## Rb2Pd3S4 [Fmmm]
r²SCAN results
theoretical band gap: 1.35 eV

## Ca₂O₆SbY [No. 148]
r²SCAN results
theoretical band gap: 4.79 eV